Simulation summary

Crystal	Symmetry	Case	Functional	Remark	Result
La₂Zn₃GaGe₄	#21	K atom occupying a La lattice site (KLa), 1/6 substitution	r2SCAN	-	electronic density of states near the Fermi level (within about 0.4 eV) 0.260 states/eV per atom
Sr₄Sn₂Bi₅	#2	neutral vacant Sn site (VSn), 33-site supercell	HISS	-	electronic density of states near the Fermi level (within about 0.4 eV) 0.370 states/eV per atom
Ti₆Ga₂As	#189	-	HSE06	-	electronic density of states near the Fermi level (within about 0.4 eV) 0.533 states/eV per atom
U₃Pd₂PtIn₃	#174	-	HSE12	-	electronic density of states near the Fermi level (within about 0.4 eV) 0.390 states/eV per atom; spin polarization around the Fermi energy 10.71 %; maximum local spin moment 2.042 Bohr magnetons
Pt₂InS₃	#164	-	PBEsol	-	electronic density of states near the Fermi level (within about 0.4 eV) 0.306 states/eV per atom
beta-Mn-type Mo₃Al₂C	-	Si atom occupying an Al lattice site (SiAl), 1/8 substitution	MS1	-	electronic density of states near the Fermi level (within about 0.4 eV) 0.592 states/eV per atom
La₃CoGa₃Ge₂	#157	neutral interstitial Ga (Gaᵢ), 27-site supercell	LDA	-	electronic density of states near the Fermi level (within about 0.4 eV) 0.523 states/eV per atom; total magnetic moment per cell 0.000 Bohr magnetons; maximum local spin moment 0.000 Bohr magnetons
Hf4Co2CuRh	P4/mmm	-	PBEsol	doubtful: the cells may be in different spin or electronic states, so their differences needn't come from the stated change	electronic density of states near the Fermi level (within about 0.4 eV) 0.903 states/eV per atom
NbSe₂	#187	Si atom occupying a Se lattice site (SiSe) (site 4 of 4), 1/24 substitution	HSE06+D3(BJ)	-	electronic density of states near the Fermi level (within about 0.4 eV) 0.572 states/eV per atom
Pt₃S₂Se₂Te₂	#12	-	HSE06+D3(BJ)	-	electronic density of states near the Fermi level (within about 0.4 eV) 0.159 states/eV per atom
Sn₂Si₅C₆Ge	#160	B atom occupying a C lattice site (BC) (site 4 of 6), 1/18 substitution	PBEsol	doubtful: it relaxed to a cell whose proportions differ from the given one's by over 8%	electronic density of states near the Fermi level (within about 0.4 eV) 0.076 states/eV per atom
infinite-layer SrCuO₂	#123	-	vdW-DF3-opt1	-	electronic density of states near the Fermi level (within about 0.4 eV) 0.200 states/eV per atom
RuNiCu₂Al₄	#38	neutral vacant Ru site (VRu), 32-site supercell	r2SCAN	-	electronic density of states near the Fermi level (within about 0.4 eV) 0.289 states/eV per atom
Ni₂Si	#189	-	HSE06	doubtful: it relaxed to a cell whose proportions differ from the given one's by over 8%	electronic density of states near the Fermi level (within about 0.4 eV) 0.189 states/eV per atom
Ti₅Al₂C₃ MAX phase	-	-	r2SCAN	-	electronic density of states near the Fermi level (within about 0.4 eV) 0.328 states/eV per atom
G-phase MnAl₁₂	-	Pb atom occupying an Al lattice site (PbAl), 1/24 substitution	LDA	-	electronic density of states near the Fermi level (within about 0.4 eV) 0.327 states/eV per atom
La₃ZnO	#74	-	r²SCAN+rVV10	-	electronic density of states near the Fermi level (within about 0.4 eV) 0.668 states/eV per atom
V₂Rh₉Al	#123	-	PBEsol	-	electronic density of states near the Fermi level (within about 0.4 eV) 0.815 states/eV per atom
Pd₅Au₂Cu	#55	-	optPBE-vdW	-	electronic density of states near the Fermi level (within about 0.4 eV) 1.078 states/eV per atom
Ca2RhPt3Sn4	P-4m2	-	r2SCAN	-	electronic density of states near the Fermi level (within about 0.4 eV) 0.432 states/eV per atom
VPd3	Pm-3m	-	HSE06	doubtful: the average over energy may be far from the value at the Fermi level itself, and can even change the other way	electronic density of states near the Fermi level (within about 0.4 eV) 0.773 states/eV per atom; spin polarization around the Fermi energy 34.67 %
Hf₃TiN₄	#123	-	r2SCAN	-	electronic density of states near the Fermi level (within about 0.4 eV) 0.353 states/eV per atom
TaNi₁₄Zn	#123	neutral Ta-on-Ni antisite defect (TaNi) (site 2 of 5), 32-site supercell	PBEsol	-	electronic density of states near the Fermi level (within about 0.4 eV) 1.234 states/eV per atom; spin polarization around the Fermi energy -28.25 %; maximum local spin moment 0.695 Bohr magnetons
SrIrO₄	#15	-	PBEsol	-	electronic density of states near the Fermi level (within about 0.4 eV) 0.729 states/eV per atom